Simulation summary

When CNH<sub>2</sub>* on Ru(0001) is calculated with rev-vdW-DF2, the Bader charge on the adsorbate (net) is -0.36 e, the adsorption-induced work function change at a coverage of one adsorbate per 1.02 nm² is -0.75 eV and the highest adsorbate normal-mode frequency (harmonic approximation) is 3448 cm⁻¹.
When Mo(CO) adsorbed on Mo(110) is calculated with rev-vdW-DF2, the Bader charge on the adsorbate (net) is -0.94 e, the adsorption-induced work function change at a coverage of one adsorbate per 1.12 nm² is -0.25 eV and the highest adsorbate normal-mode frequency (harmonic approximation) is 1171 cm⁻¹.